Computed values

Within r²SCAN+rVV10, CO adsorbed on fluorinated bixbyite Y2O3(111), with 3.1 bridging F per nm² (coverage 0.52 per nm², intact) is found to have a sum of the net atomic Bader charges over the adsorbate of -0.01 e and a change in vacuum level on adsorption of -0.03 eV.
the Be + Os system (two neutral atoms in free space) (energies in the center-of-mass system, collision at zero impact parameter, lowest state found) was studied in scalar-relativistic CCSD(T) (remark: not checked against measurements; lacks spin-orbit coupling, which matters here), where its turning-point distance for a collision energy of 1 eV equals 1.538 Å, its turning-point distance for a collision energy of 3 eV equals 1.442 Å, its turning-point distance for a collision energy of 10 eV equals 1.263 Å, its turning-point distance for a collision energy of 30 eV equals 1.035 Å and its turning-point distance for a collision energy of 100 eV equals 0.789 Å.
Tetrakis(tert-butoxo)hafnium adsorbed on a full inhibitor layer of 3-hexyne (bound by hexyne → C6H9* + ½ H2; 3.4 per nm²), less one molecule per cell, on bare W(110) (1.48 nm² cell) was studied in transition-state theory on rev-vdW-DF2//r²SCAN+rVV10 (remark: not checked against measurements; its electronic state is in doubt; with estimated vibrations), where its log10 of the molecular desorption rate constant in s⁻¹ at 150 °C equals 11.7.
Within PBEsol, the band of the bend of OH bonded to Si (mixed with the Si-O stretch of OH bonded to Si; the higher in wavenumber of 2 such; 4 modes per cell) at the reacting site after the step Hf-O-H* + HfCl4 → Hf-O-HfCl3* + HCl (earlier: HfCl4 binds at O-H and loses Cl as HCl, then H2O replaces the grafted group's Cl with OH, releasing HCl (three times)) on α-cristobalite SiO2(101) with 4.9 single silanols per nm² (1.6 nm² cell) (remark: not checked against measurements; the product may have lower forms) is found to have an I_IR per cell (E ⊥ surface) of 160 km/mol.
Within harmonic transition-state theory on optB88-vdW//rev-vdW-DF2, MoF6* → MoF5* + F* on the Si-terminated Mo3Si(110) surface (remark: the same calculation in rev-vdW-DF2 missed its lab check on barriers; the barrier may be too low, as DFT didn't follow the whole path) is found to have a log₁₀ of the forward rate constant k_f (s⁻¹) at 200 °C of 4.2, a log₁₀ of the forward rate constant k_f (s⁻¹) at 300 °C of 5.5, a log₁₀ of the forward rate constant k_f (s⁻¹) at 400 °C of 6.3, a log10 of the backward rate constant in site⁻¹ s⁻¹ at 300 °C and unit coverages of -3.0 and a log10 γ at 300 °C, γ = reaction probability per gas-surface collision of 0.0.
Within PBEsol on HSE06 geometries, C on O's site in α-Al2O3 (R-3c) (charge 0, spin 1, about C2 symmetry, nucleus: O with 4 Al at 1.85 to 1.98 Å, 2.8 Å from the atom with the most spin, mean of 2 alike) is found to have an isotropic ¹⁷O HFCC of -5.86 MHz, an anisotropic ¹⁷O hyperfine coupling constant b (A∥ = a + 2b) of -3.29 MHz, a C_Q(¹⁷O) of 2.15 MHz and a net unpaired spin inside the atomic Voronoi polyhedron of 0.039 electrons.
A Ga atom (neighbours O at 1.86, 1.89 and 1.91 Å; H at 1.63 Å; nearest metal Zn at 2.69 Å; 1.63 Å from the defect) at an O vacancy holding one H (charge -1; as H on metal; the missing O was bonded to 1 In, 1 Ga and 1 Zn; nearest metals In at 1.5 Å, Ga at 1.7 Å, Zn at 1.9 Å, Zn at 3.4 Å and Zn at 3.4 Å) in amorphous InGaZnO4 of low density (5.24 g/cm³) was studied in r²SCAN ΔSCF (remark: not checked against measurements; a learned potential made the glass; metals trap two of the electrons, and in HSE06 such forms are almost never as stable as charge +1; without the cell's charged background, about 0.2 eV higher per unit of positive charge), where its Ga 2p XPS binding energy shift vs. the mean over Ga atoms in the defect-free film equals -0.04 eV.
Within transition-state theory on r²SCAN+rVV10, the reaction Ru(tmm)(CO)3 → Ru(tmm)(CO)2* + CO* (Ru(tmm)(CO)3 = tricarbonyl(trimethylenemethane)ruthenium) at a full inhibitor layer of isopropanol (bound by iPrOH → C3H7O* + ½ H2; 3.8 per nm²), less one molecule per cell, on clean Ru(0001) surface (supercell area 1.57 nm², p_gas = 10 Pa) (remark: not checked against measurements; an unconfirmed saddle; the inhibitors move aside, over an unknown barrier; the product can fall back, so it assumes a further step that takes 1 s; with estimated vibrations) is found to have a log10 of the net rate per site in s⁻¹ at 150 °C, ignoring competing reactions of 0.7, a log10 of the net rate per site in s⁻¹ at 250 °C, ignoring competing reactions of 0.6 and a log10 of the net rate per site in s⁻¹ at 350 °C, ignoring competing reactions of 0.5.
ZnCl2 adsorbed on hydroxylated bixbyite In2O3(111), with 3.4 bridging OH per nm² (coverage 0.56 per nm², intact) was studied in r²SCAN+rVV10 (remark: a bond of the surface opens), where its shortest Cl_ads–In_surf bond distance equals 2.62 Å, its shortest Zn_ads–O_surf bond distance equals 1.95 Å, its minimum H-bond length, surface O-H···Cl (H···acceptor distance) equals 2.37 Å and its largest Zn-Cl bond length change upon adsorption equals 0.295 Å.
Within r²SCAN-D4//ωB97X-D3(BJ), the gas-phase ion-pair formation e⁻ + AsH2(OMe) → AsH2⁻ + OCH3⁺ (rearranged) + e⁻ (remark: not checked against measurements) is found to have a reaction threshold energy from thermochemistry at 0 K of 8.87 eV.
Within scalar-relativistic MP2, the Al + P system (two neutral atoms in free space) (lowest state found, referenced to the free atoms) (remark: not checked against measurements) is found to have a V(r = 0.125 Å) of 9980.7 eV, a V(r = 0.15 Å) of 7343.7 eV, a V(r = 0.2 Å) of 4301.2 eV, a V(r = 0.25 Å) of 2702.6 eV, a V(r = 0.3 Å) of 1806.2 eV and a V(r = 0.35 Å) of 1277.4 eV.
Within LDA, strontium-doped ZrO2 in the polar Pca2_1 phase, Sr on 3.12% of cation sites with compensating V_O on 1.56% of O sites (ε = +1% (biaxial), (001) film, Zr31SrO63 SQS supercell, uniform P reversal, oxygen moving across the cation planes via a Pbcm structure) (remark: not checked against measurements) is found to have a polarization switching barrier of 129.7 meV per formula unit, an energy difference between the reversed and initial states at fixed dopant positions of -0.1 meV per formula unit and a half of the polarisation reversal 2P_s along the c-axis of 65.0 μC cm⁻².